Rh(211) with adsorbed NH2N
functional: rev-vdW-DF2
smallest bond length between N of the adsorbate and Rh of the surface: 1.93 angstrom
intra-adsorbate N–N bond length: 1.31 angstrom
N–H bond length in the adsorbate: 1.02 angstrom